crystal	space group	case	theory	remark	result
hexagonal ZrMn6GaSn5	P-6m2	neutral V_Sn (site 1 of 4), 39-atom cell	r2SCAN+rVV10	-	electronic density of states near the Fermi level (within about 0.4 eV) 0.622 states/eV per atom; spin polarisation in the vicinity of the Fermi level -36.22 %; largest on-site spin moment 3.826 μB
trigonal SnTe2	P-3m1	-	rev-vdW-DF2	-	electronic density of states near the Fermi level (within about 0.2 eV) 0.614 states/eV per atom; mean Fermi speed 8.404 10⁵ m/s
tetragonal perovskite SrHfO3	-	Zr_Sr, 1 in 8	r2SCAN+rVV10	-	total magnetic moment per cell 2 μB; largest on-site spin moment 0.918 μB
cubic MnNi3Te4	P-43m	-	DFT (r2SCAN)	not the ground state	magnetic moment per atom 0.37 μB/atom
ThCr2Si2-type TbFe2Ge2	I4/mmm	(100) surface, 4.0 Å film	hybrid DFT (HSE06)	doubtful: it includes the strain energy of another functional's geometry	γ_surf 0.88 J/m^2
monoclinic Y2O3	-	Se_O (site 5 of 5), 1 in 18	DFT-PBEsol	-	substitution energy 4.40 eV
tetragonal Al2TeSe4	I4/m	-	PBEsol+D3(BJ)	-	volume per atom 23.8 A^3/atom
MgTi2Sn	P4/mmm	Pb substituting for Mg, 25% Pb	DFT-PBEsol	-	electronic density of states near the Fermi level (within about 0.4 eV) 0.927 states/eV per atom